crystal & symmetry & system & theory & remark & result \\
\hline
CN4Zr5(110) & No. 139 & 9.2 Å thick layer & LDA & - & density of states within about 0.2 eV of the Fermi level 0.327 states/eV per atom \\
NbSi4Ti(110) & No. 22 & 8.4 Å thick layer & r²SCAN+rVV10 & - & density of states within about 0.2 eV of the Fermi level 0.410 states/eV per atom \\
rhombohedral Sb & - & - & LDA (VWN) & doubtful & density of states within about 0.2 eV of the Fermi level 0.068 states/eV per atom \\
CoFe2Ni(110) & No. 123 & 4.1 Å thick layer & AM05 & - & density of states within about 0.2 eV of the Fermi level 0.836 states/eV per atom; spin polarisation near the Fermi level -61.45 %; largest spin moment on one atom 2.928 μB \\
CoCu2 & No. 139 & - & r²SCAN & - & density of states within about 0.2 eV of the Fermi level 0.648 states/eV per atom; mean Fermi velocity 4.215 10⁵ m/s; spin polarisation near the Fermi level -58.54 %; largest spin moment on one atom 1.850 μB \\
C6Ta5Zr(100) & No. 12 & 9.6 Å thick layer & GGA-PBE & - & density of states within about 0.2 eV of the Fermi level 0.333 states/eV per atom \\
Bi2MgSn & No. 160 & - & GGA-PBE & - & density of states within about 0.2 eV of the Fermi level 0.206 states/eV per atom; mean Fermi velocity 4.038 10⁵ m/s \\
NbO4Ti(100) & No. 119 & 7.8 Å thick layer & GGA-PBEsol & - & density of states within about 0.2 eV of the Fermi level 0.193 states/eV per atom \\